Computed values

compound	system	theory	length of the Al-Cl bond before it breaks [Å]
otherwise clean AlAs(110) surface	reaction Cl* → Cl(g) (desorption of a radical) at a surface Al atom, an adjacent As free of adsorbates, cell area 1.36 nm²	r2SCAN+rVV10	2.12